DFT results

crystal  symmetry  system  theory  remark  surface energy σ [J/m2]
AlCu2InO4  P-3m1  (11-20) surface, 7.8 Å film  PW91  doubtful: it includes the strain energy of another functional's geometry  0.87
InAlNSb  R3m  (11-20) surface, 7.7 Å film  PET-OMAD-S (machine-learned potential)  -  0.33
thortveitite (Sc2Si2O7)  C2/m, no. 12  (110) slab, 15.2 Å slab  PBEsol  -  0.96
ZrS2  P21/c  (001) surface, 12.4 Å film  AM05  doubtful: it includes the strain energy of another functional's geometry  0.85